Relaxed structures from a DFT study of Ni(PF3) adsorbed on Ni-terminated δ-Ni2Si(100) (axes b < a < c) precovered with 15.3 Si per nm²

They can include metastable forms and reference structures, such as a clean host or a free molecule. Learned potentials proposed many of the starting structures, and made any amorphous part.

A slab (F3Ni49PSi40), relaxed in rev-vdW-DF2 with the first 32 atoms held:
93
Lattice="10.2355 0 0 -0.551 10.2207 0 0 0 25" pbc="T T F"
Ni 0.311 1.679 6
Ni 7.85 4.234 6
Ni 5.154 6.789 6
Ni 2.457 9.344 6
Ni 4.737 0.949 6.646
Ni 2.041 3.504 6.646
Ni 9.58 6.059 6.646
Ni 6.883 8.614 6.646
Si 9.008 0.055 6.872
Si 6.311 2.61 6.872
Si 3.615 5.165 6.872
Si 0.918 7.72 6.872
Si 2.542 1.332 7.232
Si -0.155 3.887 7.232
Si 7.384 6.443 7.232
Si 4.687 8.998 7.232
Ni 8.507 2.226 7.459
Ni 5.81 4.782 7.459
Ni 3.114 7.337 7.459
Ni 0.417 9.892 7.459
Ni 6.777 0.401 8.104
Ni 4.081 2.956 8.104
Ni 1.384 5.511 8.104
Ni 8.923 8.067 8.104
Ni 0.762 2.154 8.508
Ni 8.3 4.709 8.508
Ni 5.604 7.264 8.508
Ni 2.907 9.819 8.508
Ni 9.268 0.329 9.154
Ni 6.571 2.884 9.154
Ni 3.874 5.439 9.154
Ni 1.178 7.994 9.154
Si 5.005 1.23 9.331
Si 2.302 3.791 9.304
Si 9.853 6.343 9.328
Si 7.149 8.89 9.285
Si 8.775 2.484 9.721
Si 6.051 5.07 9.729
Si 3.364 7.622 9.695
Si 0.692 10.154 9.7
Ni 2.804 1.607 9.893
Ni 0.112 4.169 9.906
Ni 7.655 6.722 9.895
Ni 4.939 9.269 9.911
Ni 7.248 0.857 10.617
Ni 4.507 3.47 10.618
Ni 1.884 6.066 10.694
Ni 9.449 8.581 10.684
Ni 7.809 4.188 10.992
Ni 0.242 1.539 11.099
Ni 4.988 6.709 11.151
Ni 2.311 9.173 11.216
Ni 6.869 8.547 11.536
Ni 4.648 0.866 11.624
Ni 1.977 3.47 11.57
Ni 9.51 5.981 11.579
Si 6.211 2.509 11.894
Si 2.435 1.287 12.102
Si 10.002 3.783 12.133
Si 3.527 5.088 12.093
Si 7.301 6.367 12.119
Si 0.803 7.605 12.142
Si 4.668 8.896 12.131
Si 8.384 10.181 12.052
Ni 8.402 2.243 12.474
Ni 5.857 4.688 12.494
Ni 0.344 9.912 12.804
Ni 3.148 7.296 12.906
Ni 6.747 0.246 13.091
Ni 3.974 2.931 13.103
Ni 1.205 5.377 13.094
Ni 8.799 7.888 13.115
Si 2.506 9.378 13.658
Si -0.032 1.583 13.887
Si 5.088 6.548 13.857
Si 4.684 0.872 14.122
Si 1.797 3.241 14.097
Si 7.502 3.903 14.127
Si 6.694 8.361 14.15
Si 9.225 5.657 14.202
Si 1.794 6.956 14.716
Si 7.991 1.647 14.762
Si 5.213 4.342 14.769
Si 0.137 8.676 14.809
Ni 1.669 0.544 15.041
Si 3.691 2.594 15.505
Si 5.899 10.218 15.529
Si 0.907 4.941 15.572
Si 8.465 7.527 15.573
P 1.372 0.701 17.097
F 0.083 0.053 17.741
F 1.247 2.107 17.803
F 2.448 0.051 18.05

A slab (F3Ni49PSi40), relaxed in rev-vdW-DF2 with the first 32 atoms held:
93
Lattice="10.2355 0 0 -0.551 10.2207 0 0 0 25" pbc="T T F"
Ni 0.311 1.679 6
Ni 7.85 4.234 6
Ni 5.154 6.789 6
Ni 2.457 9.344 6
Ni 4.737 0.949 6.646
Ni 2.041 3.504 6.646
Ni 9.58 6.059 6.646
Ni 6.883 8.614 6.646
Si 9.008 0.055 6.872
Si 6.311 2.61 6.872
Si 3.615 5.165 6.872
Si 0.918 7.72 6.872
Si 2.542 1.332 7.232
Si -0.155 3.887 7.232
Si 7.384 6.443 7.232
Si 4.687 8.998 7.232
Ni 8.507 2.226 7.459
Ni 5.81 4.782 7.459
Ni 3.114 7.337 7.459
Ni 0.417 9.892 7.459
Ni 6.777 0.401 8.104
Ni 4.081 2.956 8.104
Ni 1.384 5.511 8.104
Ni 8.923 8.067 8.104
Ni 0.762 2.154 8.508
Ni 8.3 4.709 8.508
Ni 5.604 7.264 8.508
Ni 2.907 9.819 8.508
Ni 9.268 0.329 9.154
Ni 6.571 2.884 9.154
Ni 3.874 5.439 9.154
Ni 1.178 7.994 9.154
Si 5.005 1.232 9.321
Si 2.303 3.784 9.291
Si 9.845 6.339 9.304
Si 7.148 8.891 9.291
Si 8.778 2.484 9.723
Si 6.054 5.067 9.722
Si 3.371 7.624 9.691
Si 0.691 10.164 9.69
Ni 2.804 1.603 9.907
Ni 0.109 4.168 9.906
Ni 7.65 6.721 9.906
Ni 4.943 9.273 9.906
Ni 7.25 0.876 10.633
Ni 4.531 3.458 10.636
Ni 1.898 6.039 10.663
Ni 9.423 8.608 10.663
Ni 7.793 4.175 11.003
Ni 0.223 1.504 11.144
Ni 4.984 6.687 11.148
Ni 2.319 9.2 11.207
Ni 1.982 3.448 11.54
Ni 6.829 8.551 11.539
Ni 4.663 0.872 11.597
Ni 9.498 5.973 11.572
Si 6.205 2.497 11.967
Si 0.823 7.621 12.003
Si 2.438 1.267 12.126
Si 10.003 3.766 12.127
Si 3.545 5.058 12.075
Si 7.266 6.358 12.128
Si 4.626 8.891 12.125
Si 8.354 10.199 12.07
Ni 8.385 2.264 12.545
Ni 5.861 4.659 12.559
Ni 3.142 7.268 12.886
Ni 0.345 9.918 12.886
Ni 6.695 0.233 13.114
Ni 3.916 2.867 13.117
Ni 1.308 5.339 13.056
Ni 8.754 7.982 13.056
Si 2.446 9.334 13.679
Si 0.013 1.587 13.886
Si 9.473 5.948 13.875
Si 5.075 6.491 13.887
Si 4.618 0.825 14.165
Si 1.765 3.257 14.16
Si 6.65 8.33 14.161
Si 7.474 3.853 14.551
Si 1.828 6.941 14.732
Si 0.09 8.589 14.731
Si 8.019 1.554 14.776
Si 5.151 4.266 14.787
Si 5.883 10.177 15.55
Si 3.646 2.587 15.551
Si 0.855 4.969 15.577
Si 8.409 7.513 15.576
Ni 8.793 5.233 15.808
P 8.214 4.646 17.722
F 8.359 3.132 18.154
F 6.713 4.854 18.174
F 8.91 5.296 18.983

A slab (F3Ni49PSi40), relaxed in rev-vdW-DF2 with the first 32 atoms held:
93
Lattice="10.2355 0 0 -0.551 10.2207 0 0 0 25" pbc="T T F"
Ni 0.311 1.679 6
Ni 7.85 4.234 6
Ni 5.154 6.789 6
Ni 2.457 9.344 6
Ni 4.737 0.949 6.646
Ni 2.041 3.504 6.646
Ni 9.58 6.059 6.646
Ni 6.883 8.614 6.646
Si 9.008 0.055 6.872
Si 6.311 2.61 6.872
Si 3.615 5.165 6.872
Si 0.918 7.72 6.872
Si 2.542 1.332 7.232
Si -0.155 3.887 7.232
Si 7.384 6.443 7.232
Si 4.687 8.998 7.232
Ni 8.507 2.226 7.459
Ni 5.81 4.782 7.459
Ni 3.114 7.337 7.459
Ni 0.417 9.892 7.459
Ni 6.777 0.401 8.104
Ni 4.081 2.956 8.104
Ni 1.384 5.511 8.104
Ni 8.923 8.067 8.104
Ni 0.762 2.154 8.508
Ni 8.3 4.709 8.508
Ni 5.604 7.264 8.508
Ni 2.907 9.819 8.508
Ni 9.268 0.329 9.154
Ni 6.571 2.884 9.154
Ni 3.874 5.439 9.154
Ni 1.178 7.994 9.154
Si 5.003 1.232 9.331
Si 2.301 3.785 9.285
Si 9.848 6.347 9.328
Si 7.156 8.891 9.303
Si 8.782 2.482 9.729
Si 6.053 5.064 9.721
Si 3.361 7.625 9.7
Si 0.689 10.158 9.695
Ni 2.799 1.599 9.911
Ni 0.109 4.173 9.895
Ni 7.65 6.724 9.906
Ni 4.948 9.274 9.893
Ni 7.267 0.855 10.618
Ni 4.51 3.451 10.617
Ni 1.869 6.064 10.684
Ni 9.45 8.596 10.694
Ni 7.807 4.19 10.992
Ni 5.018 6.712 11.098
Ni 0.241 1.509 11.151
Ni 2.294 9.189 11.216
Ni 1.974 3.486 11.535
Ni 4.659 0.855 11.623
Ni 9.506 5.985 11.58
Ni 6.852 8.549 11.569
Si 6.216 2.504 11.894
Si 2.441 1.307 12.131
Si 10.01 3.8 12.119
Si 3.524 5.087 12.052
Si 7.284 6.359 12.133
Si 0.809 7.599 12.142
Si 4.648 8.889 12.102
Si 8.384 10.183 12.093
Ni 8.411 2.268 12.494
Ni 5.833 4.678 12.473
Ni 3.138 7.266 12.803
Ni 0.375 9.924 12.906
Ni 6.757 0.293 13.103
Ni 3.927 2.918 13.091
Ni 1.213 5.378 13.115
Ni 8.798 7.881 13.094
Si 2.489 9.395 13.658
Si 0.074 1.601 13.857
Si 5.076 6.442 13.887
Si 4.663 0.892 14.122
Si 7.538 3.868 14.127
Si 6.634 8.357 14.097
Si 1.798 3.302 14.15
Si 9.196 5.683 14.202
Si 0.108 8.554 14.716
Si 8.1 1.607 14.769
Si 5.259 4.235 14.761
Si 1.914 6.992 14.809
Ni 3.947 8.082 15.042
Si 3.695 2.608 15.529
Si 5.886 10.213 15.505
Si 0.869 5.025 15.572
Si 8.379 7.56 15.572
P 4.12 7.787 17.097
F 3.551 6.46 17.736
F 5.53 7.746 17.805
F 3.404 8.82 18.051

A slab (F3Ni49PSi40), relaxed in rev-vdW-DF2 with the first 32 atoms held:
93
Lattice="10.2355 0 0 -0.551 10.2207 0 0 0 25" pbc="T T F"
Ni 0.311 1.679 6
Ni 7.85 4.234 6
Ni 5.154 6.789 6
Ni 2.457 9.344 6
Ni 4.737 0.949 6.646
Ni 2.041 3.504 6.646
Ni 9.58 6.059 6.646
Ni 6.883 8.614 6.646
Si 9.008 0.055 6.872
Si 6.311 2.61 6.872
Si 3.615 5.165 6.872
Si 0.918 7.72 6.872
Si 2.542 1.332 7.232
Si -0.155 3.887 7.232
Si 7.384 6.443 7.232
Si 4.687 8.998 7.232
Ni 8.507 2.226 7.459
Ni 5.81 4.782 7.459
Ni 3.114 7.337 7.459
Ni 0.417 9.892 7.459
Ni 6.777 0.401 8.104
Ni 4.081 2.956 8.104
Ni 1.384 5.511 8.104
Ni 8.923 8.067 8.104
Ni 0.762 2.154 8.508
Ni 8.3 4.709 8.508
Ni 5.604 7.264 8.508
Ni 2.907 9.819 8.508
Ni 9.268 0.329 9.154
Ni 6.571 2.884 9.154
Ni 3.874 5.439 9.154
Ni 1.178 7.994 9.154
Si 5.005 1.232 9.321
Si 2.303 3.784 9.291
Si 9.845 6.339 9.304
Si 7.149 8.891 9.291
Si 8.778 2.485 9.722
Si 6.053 5.066 9.723
Si 3.371 7.625 9.69
Si 0.69 10.164 9.692
Ni 2.803 1.602 9.906
Ni 0.109 4.168 9.906
Ni 7.65 6.721 9.905
Ni 4.943 9.274 9.907
Ni 7.253 0.877 10.636
Ni 4.529 3.454 10.633
Ni 1.898 6.04 10.663
Ni 9.422 8.608 10.663
Ni 7.794 4.174 11.003
Ni 0.218 1.503 11.148
Ni 4.983 6.691 11.145
Ni 2.319 9.199 11.208
Ni 1.98 3.446 11.539
Ni 6.83 8.552 11.539
Ni 4.664 0.87 11.597
Ni 9.497 5.973 11.573
Si 6.204 2.497 11.966
Si 0.823 7.62 12.003
Si 2.438 1.265 12.125
Si 10.002 3.765 12.128
Si 3.544 5.058 12.071
Si 7.266 6.358 12.127
Si 4.627 8.891 12.126
Si 8.353 10.2 12.075
Ni 5.854 4.661 12.546
Ni 8.382 2.27 12.558
Ni 3.143 7.266 12.887
Ni 0.345 9.916 12.885
Ni 6.696 0.231 13.116
Ni 3.916 2.865 13.114
Ni 1.308 5.337 13.056
Ni 8.753 7.981 13.056
Si 2.446 9.333 13.68
Si 0.017 1.584 13.888
Si 9.474 5.947 13.875
Si 5.078 6.486 13.887
Si 4.619 0.823 14.164
Si 1.768 3.255 14.161
Si 6.65 8.325 14.16
Si 7.488 3.839 14.551
Si 1.828 6.94 14.731
Si 0.088 8.588 14.732
Si 8.026 1.541 14.785
Si 5.162 4.258 14.776
Si 3.654 2.589 15.55
Si 0.858 4.967 15.577
Si 8.408 7.508 15.578
Si 5.881 10.168 15.551
Ni 8.796 5.228 15.808
P 8.252 4.607 17.722
F 8.543 3.116 18.162
F 6.735 4.669 18.166
F 8.874 5.329 18.983

A slab (F3Ni49PSi40), relaxed in rev-vdW-DF2 with the first 32 atoms held:
93
Lattice="10.2355 0 0 -0.551 10.2207 0 0 0 25" pbc="T T F"
Ni 0.311 1.679 6
Ni 7.85 4.234 6
Ni 5.154 6.789 6
Ni 2.457 9.344 6
Ni 4.737 0.949 6.646
Ni 2.041 3.504 6.646
Ni 9.58 6.059 6.646
Ni 6.883 8.614 6.646
Si 9.008 0.055 6.872
Si 6.311 2.61 6.872
Si 3.615 5.165 6.872
Si 0.918 7.72 6.872
Si 2.542 1.332 7.232
Si -0.155 3.887 7.232
Si 7.384 6.443 7.232
Si 4.687 8.998 7.232
Ni 8.507 2.226 7.459
Ni 5.81 4.782 7.459
Ni 3.114 7.337 7.459
Ni 0.417 9.892 7.459
Ni 6.777 0.401 8.104
Ni 4.081 2.956 8.104
Ni 1.384 5.511 8.104
Ni 8.923 8.067 8.104
Ni 0.762 2.154 8.508
Ni 8.3 4.709 8.508
Ni 5.604 7.264 8.508
Ni 2.907 9.819 8.508
Ni 9.268 0.329 9.154
Ni 6.571 2.884 9.154
Ni 3.874 5.439 9.154
Ni 1.178 7.994 9.154
Si 5.006 1.232 9.321
Si 2.303 3.784 9.291
Si 9.845 6.339 9.304
Si 7.149 8.891 9.291
Si 8.778 2.485 9.722
Si 6.053 5.066 9.723
Si 3.371 7.625 9.691
Si 0.69 10.164 9.691
Ni 2.803 1.602 9.906
Ni 0.109 4.168 9.906
Ni 7.65 6.721 9.905
Ni 4.943 9.274 9.907
Ni 7.253 0.878 10.636
Ni 4.529 3.455 10.633
Ni 1.897 6.04 10.663
Ni 9.422 8.609 10.663
Ni 7.794 4.174 11.003
Ni 0.219 1.503 11.148
Ni 4.983 6.691 11.145
Ni 2.32 9.199 11.207
Ni 1.981 3.447 11.539
Ni 6.83 8.552 11.54
Ni 4.664 0.871 11.598
Ni 9.498 5.973 11.572
Si 6.204 2.497 11.967
Si 0.824 7.62 12.003
Si 2.438 1.265 12.125
Si 10.002 3.765 12.128
Si 3.544 5.058 12.071
Si 7.266 6.358 12.127
Si 4.627 8.891 12.126
Si 8.353 10.2 12.075
Ni 5.855 4.662 12.547
Ni 8.382 2.27 12.557
Ni 3.143 7.266 12.886
Ni 0.346 9.916 12.886
Ni 6.696 0.232 13.116
Ni 3.917 2.865 13.114
Ni 1.309 5.338 13.056
Ni 8.754 7.982 13.056
Si 2.447 9.333 13.679
Si 0.017 1.585 13.888
Si 9.474 5.947 13.875
Si 5.078 6.487 13.886
Si 4.619 0.824 14.165
Si 1.768 3.256 14.161
Si 6.651 8.326 14.16
Si 7.487 3.841 14.549
Si 1.83 6.94 14.731
Si 0.09 8.587 14.732
Si 8.026 1.542 14.785
Si 5.162 4.26 14.777
Si 3.653 2.589 15.55
Si 0.859 4.968 15.576
Si 8.409 7.51 15.578
Si 5.881 10.169 15.551
Ni 8.796 5.229 15.808
P 8.247 4.611 17.721
F 8.547 3.124 18.168
F 6.727 4.662 18.156
F 8.856 5.342 18.983
